DFT results

Crystal	System	Functional	Remark	⟨d(As–host)⟩ for the bonds of As in the top atomic layer [angstrom]	d̄(As–host), third layer, inter-row site [angstrom]	Mean bond length of As to its host neighbors in the third layer below a dimer row [angstrom]	Average As–host bond length, ninth atomic layer [angstrom]	Mean As–host bond length at a top-layer site stripped of its H [angstrom]
H-saturated 3C-SiC(001) (2×1) surface	neutral As atom on Si's site, lateral cell area of 1.52 nm²	r2SCAN+rVV10	a carrier lies partly on the slab's underside	2.44	1.93	2.44	1.92	2.17